Computed values

compound, system, theory, remark, result
amorphous Si3N4 bearing 4.3 NH2 groups and 4.3 NH groups per square nanometer, "surface N atom (bonded to 2 H and Si; accepting an H bond from N, donating an H bond to N; 1.0 Å below the surface's top heavy atom; one of 5 alike)", HSE06 ΔSCF on r2SCAN+rVV10 geometries, "its lab check passed, but had no case like this; one small patch, and a learned potential made the glass; the surface is metastable, as it has a lower form", "core-level N 1s binding energy (from the vacuum level, calibrated to one measured line) 402.51 eV; core-level N 1s binding-energy shift (relative to the substrate's own line) 1.44 eV"
low-cristobalite SiO2 (101) facet terminated by single silanols at 4.9/nm², "N atom (in C4H12NO3Si; bonded to 2 C and Si; accepting an H bond from O) of the adsorbed product of the step O-SiMe2(NMe2)* + O3 → O-SiMe(NMe2)(CH2-OOOH)* (earlier: SiMe2(NMe2)2 binds at O-H and loses NMe2 as HNMe2), surface coverage 0.61 nm⁻²", r2SCAN ΔSCF on r2SCAN+rVV10 geometries, "its lab check passed, but had no case like this; the product may have lower forms", "core-level N 1s binding energy (from the vacuum level of the adsorbate-free surface, calibrated to one measured line) 404.50 eV"
bare Ru(0001) slab, "N atom (in C2H6N; bonded to 2 C, and to Ru of the surface) of reacted W(NtBu)2(NMe2)2 (split into C10H24N3W (on Ru) and C2H6N (on Ru)), surface coverage 0.63 nm⁻²", PBEsol ΔSCF on r2SCAN+rVV10 geometries, "its lab check passed, but had no case like this; other products may be lower", "core-level N 1s binding energy (from the Fermi level, calibrated to one measured line) 397.65 eV"